Computed values

## the gas-phase protolysis Ti(OH)3Br + H2O → Ti(OH)4 + HBr
PBE0-D3(BJ)//ωB97X-D3(BJ) results
remark: the same calculation in ωB97M-V missed its lab check on activation energies; the saddle lies below the separated products
activation enthalpy ΔH‡ at 298 K for the singlet pathway from isolated reactants: 9.3 kJ/mol

## protonolysis reaction Zn(C₂H₅)₂(g) + H₂O₂(g) → Zn(C₂H₅)(OOH)(g) + C₂H₆(g)
r²SCAN-D4//ωB97X-D3(BJ) results
remark: the same calculation in ωB97M-V missed its lab check on activation energies
activation enthalpy ΔH‡ at 298 K for the singlet pathway from isolated reactants: 30.7 kJ/mol

## gas-phase reaction of Ni(acac)2 with SiH₂Cl₂ to form Ni(SiHCl₂)(acac) and acetylacetone (Hacac), Hacac: acetylacetone (enol), acac: acetylacetonate
r²SCAN-D4//ωB97X-D3(BJ) results
remark: not checked against measurements; the saddle lies below the separated products; a ground state's spin is unsure
activation enthalpy ΔH‡ at 298 K for the singlet pathway from isolated reactants: 80.0 kJ/mol

## the gas-phase protolysis AlH(CH3)2 + CH3SH → Al(CH3S)(CH3)2 + H2
PW6B95-D3(BJ)//ωB97X-D3(BJ) results
remark: the same calculation in ωB97M-V missed its lab check on activation energies
activation enthalpy ΔH‡ at 298 K for the singlet pathway from isolated reactants: -14.4 kJ/mol

## bimolecular gas-phase abstraction step CF₃ + Al(C₂H₅)₃ → CHF₃ + Al(C₂H₄)(C₂H₅)₂
PBE0-D3(BJ)//ωB97X-D3(BJ) results
remark: the same calculation in ωB97M-V missed its lab check on activation energies
doublet TS enthalpy relative to isolated reactants (T = 298 K): 4.5 kJ/mol

## protonolysis reaction SiH₂Cl₂(g) + CH₃C(O)OH(g) → SiH₂ClOC(CH₃)(O)(g) + HCl(g)
PBE0-D3(BJ)//ωB97X-D3(BJ) results
remark: the same calculation in ωB97M-V missed its lab check on activation energies
activation enthalpy ΔH‡ at 298 K for the singlet pathway from isolated reactants: 41.6 kJ/mol

## gas-phase addition Mo((CH3)3CN)2Cl2 + CH3OH → Mo((CH3)3CNH)((CH3)3CN)(CH3O)Cl2
r²SCAN-D4//ωB97X-D3(BJ) results
remark: not checked against measurements
activation enthalpy ΔH‡ at 298 K for the singlet pathway from isolated reactants: 25.0 kJ/mol

## the gas-phase ligand exchange Mo(N(CH3)2)4 + Al(CH3)3 → Mo(N(CH3)2)3(CH3) + Al(N(CH3)2)(CH3)2
ωB97M-V//ωB97X-D3(BJ) results
remark: not checked against measurements; the saddle lies below the separated products
activation enthalpy ΔH‡ at 298 K for the singlet pathway from isolated reactants: -3.4 kJ/mol

## gas-phase oxidative addition of CH₃CH₂I to Mo(CH₂CHCHCH₂)₂ to form Mo(CH₂CHCHCH₂)₂(C₂H₅)I
PBE0-D3(BJ)//ωB97X-D3(BJ) results
remark: the same calculation in ωB97M-V missed its lab check on activation energies; backside and radical paths weren't searched
activation enthalpy ΔH‡ at 298 K for the singlet pathway from isolated reactants: 11.1 kJ/mol

## gas-phase abstraction Co(Me-amd)2 + H → Co(CH3NC(CH3)NCH2)(Me-amd) + H2, Me-amd: N,N'-dimethylacetamidinate
PW6B95-D3(BJ)//ωB97X-D3(BJ) results
remark: the same calculation in ωB97M-V missed its lab check on activation energies; spin-contaminated; part of the path wasn't followed, so the barrier may be higher
H(TS) − H(separated reactants) at 298 K on the triplet (S = 1) surface: -26.9 kJ/mol

## gas-phase protolysis Si(CH3)3(N(CH3)2) + CH3CH2OH → Si(CH3)2(N(CH3)2)(OCH2CH3) + CH4
PBE0-D3(BJ)//ωB97X-D3(BJ) results
remark: the same calculation in ωB97M-V missed its lab check on activation energies
activation enthalpy ΔH‡ at 298 K for the singlet pathway from isolated reactants: 169.2 kJ/mol

## gas-phase reaction HfCp2Cl2 + cyclo[CH2SiH2CH2SiH2] → Hf(CH2SiH2CH2SiH2Cl)Cp2Cl, second reactant: a molecular model of a carbosilane ring of two Si; surface modeled: a low-k organosilicate
r²SCAN-D4//ωB97X-D3(BJ) results
remark: not checked against measurements; another of the model's groups binds in the highest saddle, which may lie too low
activation enthalpy ΔH‡ at 298 K for the singlet pathway from isolated reactants: 131.1 kJ/mol

## the gas-phase oxidative addition IrCl(CO)3 + HI → IrHClI(CO)3
PW6B95-D3(BJ)//ωB97X-D3(BJ) results
remark: the same calculation in ωB97M-V missed its lab check on activation energies
activation enthalpy ΔH‡ at 298 K for the singlet pathway from isolated reactants: 25.6 kJ/mol

## gas-phase oxidative addition Ir(hfac)(CO) + CH₃CH₂I -> Ir(C₂H₅)(hfac)I(CO) (hfac = hexafluoroacetylacetonate), hfac: hexafluoroacetylacetonate
PBE0-D3(BJ)//ωB97X-D3(BJ) results
remark: the same calculation in ωB97M-V missed its lab check on activation energies; backside and radical paths weren't searched
activation enthalpy ΔH‡ at 298 K for the singlet pathway from isolated reactants: -78.1 kJ/mol

## gas-phase oxidative addition of CH₃OH to Rh(CH₂CHCH₂)(CO)₂ to form RhH(CH₂CHCH₂)(CH₃O)(CO)₂
ωB97M-V//ωB97X-D3(BJ) results
remark: this method missed its lab check on activation energies
activation enthalpy ΔH‡ at 298 K for the singlet pathway from isolated reactants: 167.6 kJ/mol

## Mo(CH₃)₃Cl₂ + Al(CH₃)₃ → Mo(CH₃)₄Cl + Al(CH₃)₂Cl (gas-phase ligand exchange)
r²SCAN-D4//ωB97X-D3(BJ) results
remark: not checked against measurements; a lower saddle may exist
doublet TS enthalpy relative to isolated reactants (T = 298 K): -11.3 kJ/mol